Simulation summary

## reaction Ti(N(CH3)2)2Cl2* + SiH3* → Ti(N(CH3)2)2Cl* + SiH3Cl* on Si-terminated C49-TiSi2(021) (axes a < c < b)
harmonic transition-state theory on optB88-vdW//rev-vdW-DF2 results
remark: the same calculation in rev-vdW-DF2 missed its lab check on barriers
base-10 logarithm of the per-site forward rate constant in s⁻¹ at 200 °C and unit coverages: 1.4
base-10 logarithm of the per-site forward rate constant in s⁻¹ at 300 °C and unit coverages: 3.3
base-10 logarithm of the per-site forward rate constant in s⁻¹ at 400 °C and unit coverages: 4.7
lg(k_rev/s⁻¹) at 300 °C, site-normalised, unit coverages: 10.4

## the reaction Al(C2H5)2F* → Al(C2H5)F* + C2H5* on Al-terminated NiAl(100)
harmonic transition-state theory on RPBE//rev-vdW-DF2 results
remark: no saddle, as the path falls straight to the products
log10(k_1/s⁻¹), forward step, T = 200 °C: 13.0
log10(k_1/s⁻¹), forward step, T = 300 °C: 13.0
log10(k_1/s⁻¹), forward step, T = 400 °C: 13.0
lg(k_rev/s⁻¹) at 300 °C, site-normalised, unit coverages: 5.6
log10 of the reactive sticking probability at 300 °C: 0.0

## Si2H6* → 2 SiH3* on Cl-precovered Mo(321) (7.2 Cl/nm²), surface cell area 1.11 nm²
harmonic transition-state theory on RPBE//rev-vdW-DF2 results
remark: the layer rearranges into a higher form than its reference, and a lower one may exist; an adsorbed state may be short-lived; it may split as it lands; only an estimate, as no saddle converged; the reactant is unbound in this method, so this means little
log10(k_1/s⁻¹), forward step, T = 200 °C: 10.2
log10(k_1/s⁻¹), forward step, T = 300 °C: 10.6
log10(k_1/s⁻¹), forward step, T = 400 °C: 10.9

## H elimination from adsorbed Ir(hfac)(CO)2, Ir(hfac)(CO)2* → Ir(CF3C(O)CC(CF3)O)(CO)2* + H*, on Ir(211) at an B precoverage of 2.2 nm⁻², 1.82 nm² cell, hfac: hexafluoroacetylacetonate
harmonic transition-state theory on rev-vdW-DF2 results
remark: this method missed its lab check on clean surfaces' barriers; may be too fast, as any rise to the separated fragments isn't counted
log10(k_1/s⁻¹), forward step, T = 200 °C: 2.9
log10(k_1/s⁻¹), forward step, T = 300 °C: 4.7
log10(k_1/s⁻¹), forward step, T = 400 °C: 5.9
log10 of the reactive sticking probability at 300 °C: 0.0